Simulation summary

Lu4C3 [I-43d, cubic] by hybrid DFT (HSE06) -> mass density 10.96 g/cc, avg. NN distance r_NN 2.362 Å, a-axis lattice constant 7.640 Å, mean separation ⟨d⟩ between lutetium and its 3 closest neighbors 2.362 Å
Al4MoTi, film, in (001) orientation,, thickness ≈ 12 Å, indexed as {001} in the underlying tetragonal cell, Cu substituted for the outermost Ti by DFT (PBEsol) -> avg. NN distance r_NN 2.662 Å, thickness d from the bottommost to the topmost atom 10.32 Å, distance from a substituent to the closest unsubstituted atom of the slab 2.582 Å
CuZrGeAs [P4/nmm, tetragonal], (1 0 0)-oriented surface, film 9.2 angstroms in thickness by DFT (PBEsol) -> DOS within ~0.2 eV of E_F 0.442 states/eV per atom
Co4Ir [I4/m, tetragonal], (1 1 0)-oriented surface, film 7.9 angstroms in thickness by DFT (r2SCAN) -> DOS within ~0.2 eV of E_F 0.824 states/eV per atom, spin polarization ratio near the Fermi energy -57.76 %, largest atomic spin magnetic moment 2.196 μB
GeSi8C3 [Pmm2, orthorhombic], neutral silicon vacancy (V(Si)) (site 2 of 5), pure-element reservoirs, 48-atom supercell by r2SCAN+rVV10 -> ΔE_f 0.99 eV
Hf3IrAl3Si2 [P-62m], (10-10) surface, 5.7 Å film by DFT (PBEsol) -> vacuum work function 3.62 eV
Ni2CoNaO6 [C2/m, monoclinic], fluorine substitutional on oxygen (F(O)) (site 1 of 2), 1/30 substitution by DFT (r2SCAN) -> total spin moment m_s of the cell 1 μB, largest atomic spin magnetic moment 0.593 μB
FeCoNi3 [I4mm] by PBEsol+DMFT -> calculated VBM–CBM gap 0.00 eV
Zn6SSe2Te3 [Cm, monoclinic] by hybrid DFT (HSE06) -> calculated largest gap near E_F 1.379 eV, calculated occupied-unoccupied gap 1.379 eV
D019 Co3Pt [P63/mmc], (0001) surface, 6.1 Å film by r2SCAN+rVV10 -> vacuum work function 5.00 eV
AuTaHf [P4/nmm, tetragonal], (1 0 0)-oriented surface, film 5.1 angstroms in thickness by r2SCAN+SOC (remark: doubtful: it includes the strain energy of another functional's geometry) -> surface formation energy 2.31 J m-2
Ti2Ag [I4/mmm], Sb substituting for Ag, 1 in 9 by OFR2 (remark: doubtful: it includes the strain energy of another functional's geometry) -> ΔE_sub -0.63 eV
Ga2TeSe [P3m1, trigonal], 2D form, layer count 2 by MS2 (remark: doubtful: the run may have ended in a false, metastable or unconverged electronic or spin state) -> conduction band minimum below the vacuum level 3.73 eV
α-dicobalt silicide, platinum substitutional on cobalt (Pt(Co)) (site 1 of 2), 1/16 substitution by DFT (r2SCAN) -> DOS within ~0.4 eV of E_F 0.594 states/eV per atom, spin polarization ratio near the Fermi energy -32.83 %, total spin moment m_s of the cell 11.78 μB, largest atomic spin magnetic moment 1.182 μB
BaTeSe [Imm2, orthorhombic], neutral selenium antisite on the tellurium site (Se(Te)) (4-fold site), pure-element reservoirs, 36-atom supercell by PET-OMAD-S (machine-learned potential) -> ΔE_f 0.01 eV
Fe2Co3Ni2 [R3m], (11-20) surface, 4.9 Å film by r2SCAN+rVV10 -> DOS within ~0.2 eV of E_F 0.791 states/eV per atom, spin polarization ratio near the Fermi energy -61.70 %, largest atomic spin magnetic moment 3.272 μB